Calculated properties

Nb₅CN₄ (R3̄m) (under 9 GPa pressure) was studied in r2SCAN, where its theoretical energy band gap equals 0.0 eV.
IrMn (P4/mmm) was studied in SevenNet-0 (machine-learned potential) (remark: not the ground state), where its single-crystal elastic constant C44 equals 98.24 GPa, its ν (Hill average) equals 0.328, its v_L (polycrystal) equals 4.537 km s⁻¹, its polycrystalline shear wave velocity equals 2.295 km s⁻¹ and its elastic Debye temperature θ_D equals 325.9 K.